DFT results

| Formula | Space group | Method | Density of states within about 0.2 eV of the Fermi level [states/eV per atom] |
|---|---|---|---|
| ZrSi2 | Cmcm | WC | 0.260 |